Calculated properties

- wurtzite AlN in P63mc, Ca on Al's site next to a vacancy of N, charge +1, spin 1/2, about Cs symmetry, nucleus: Al with 4 N at 1.85 to 1.91 Å, 2.94 Å from the atom with the most spin, mean of 2 alike: r2SCAN on HSE06 geometries (remark: the isotropic part lacks core polarization) isotropic component of the aluminum-27 hyperfine interaction 10.4 MHz, b(²⁷Al) = (A∥ − A_iso)/2 0.86 MHz
- alpha-Al2O3 in R-3c, C on Al's site next to Zn on Al's site, charge +3, spin 3/2, about C3 symmetry, nucleus: Al with 6 O at 1.81 to 1.98 Å, 1.94 Å from the atom with the most spin, mean of 3 alike: DD-PBE0 on HSE06 geometries (remark: a state with opposed spins is lower; the ground state is unsure; the isotropic part lacks core polarization) isotropic component of the aluminum-27 hyperfine interaction -6.36 MHz, b(²⁷Al) = (A∥ − A_iso)/2 0.52 MHz